Ca3Al2O6 in I4/mmm by DFT-HSE06 → calculated minimum direct band gap 4.40 eV
Ca3Mn2O7 in I4/mmm by DFT-r2SCAN → net spin moment 0.00 μB/atom
hexagonal V3Ta2Si in P6_3/mmc by the RPA on formation and cohesion (on r2SCAN's orbitals) → compound formation energy from RPA total energies -0.32 eV per atom
orthorhombic AuCsTe in Pmma by HSE06+D3 → net spin moment 0.00 μB/atom